Simulation summary

With HSE03, we obtain for BiYO₂Te [I4mm, No. 107] a theoretical largest Eg near the Fermi energy of 1.557 eV and a theoretical highest occupied to lowest unoccupied eigenvalue gap of 1.557 eV.
With r2SCAN+rVV10, we obtain for a neutral Se-on-Zr antisite in ZrSSe [P63mc] (24-atom cell, from the pure elements) (remark: doubtful: it includes the strain energy of another functional's geometry) an E_f of 5.4 eV.
Calculations on the point defect Si_N (site 2 of 7) in In₅GaAlN₇ [Cm, No. 8] (site fraction 1/21) with r2SCAN+D3(BJ)-ATM (remark: doubtful: it includes the strain energy of another functional's geometry) yield a substitution energy E_sub of 3.8 eV.
With rev-vdW-DF2, we obtain for ordered Sc₀.₆In₀.₄N(100) [C2/m, No. 12] (t_film = 9.3 Å) (remark: doubtful: the gap is so narrow that the bands may be crossed or inverted) a theoretical direct gap Eg,dir of 0.061 eV.